First-principles data

## (101)-oriented alpha-cristobalite SiO2 with a silanol number of 4.9 OH/nm2 (all single silanols), reaction O-SiH2(NMe2)* + H2O → O-SiH2(OH)* + HNMe2 (co-reactant's ligand exchange; following O-H* + SiH2(NMe2)2 → O-SiH2(NMe2)* + HNMe2; the grafted Si is bonded to one O of the surface), cell area 1.63 nm²
r2SCAN+rVV10 results
remark: this method missed its lab check on barriers
forward barrier from the adsorbed state: 0.55 eV
relative energy of the TS (separated reactants = 0): -0.16 eV
reverse activation barrier Ea,r with respect to the adsorbed products: 0.64 eV
largest energy rise from any state to any later state along the reaction coordinate, including product desorption: 0.72 eV

## (0001) face of beta-Si3N4 carrying 6.0 NH2 and 6.0 NH groups per square nanometer, etch step (*N)2(*NH)Hf(NH2) + HF(g) → (*N)2(*NH)HfF + NH3(g) (HF replacing NH2; Hf in place of the reacting Si atom; the site also has a dative bond to *NH), cell area 1.50 nm²
RPBE//r2SCAN+rVV10 results
remark: r2SCAN+rVV10 missed its lab check on barriers; a higher saddle may lie on the way; the saddle covers only a later part of the step; the saddle may be that of another motion
activation energy relative to the start of the reaction path: 0.12 eV
relative TS energy (separated reactants = 0): -1.27 eV
overall activation barrier including desorption (largest uphill energy difference from any state to a later one): 0.12 eV

## Si(110) surface with all other surface sites capped by H, reaction Si3H8(g) → Si2H5* + SiH3* (dissociative adsorption) at two top atoms that face each other across a trough (bare Si and bare Si), 1.25 nm² supercell
RPBE//r2SCAN+rVV10 results
remark: r2SCAN+rVV10 missed its lab check on barriers
Ea (relative to the adsorbed state): 0.45 eV
saddle-point energy relative to the separated reactants: 0.83 eV
energy barrier of the reverse step: 2.31 eV
overall energy barrier (largest rise from any state to a later one): 0.83 eV

## Ge(111), with one H on each top Ge atom, reaction Ge-H* + Si2Cl6 → Ge-Si(SiCl3)Cl2* + HCl (ligand exchange on a hydrogen-ended surface; SiCl3 = trichlorosilyl), 1.25 nm² supercell
HSE06-D3(BJ)//r2SCAN+rVV10 results
remark: not checked against measurements
Ea (relative to the adsorbed state): 2.08 eV
saddle-point energy relative to the separated reactants: 1.51 eV
Eb,rev referenced to the adsorbed products: 1.75 eV
overall barrier height, largest energy difference between any state and a later, higher one, counting desorption: 2.08 eV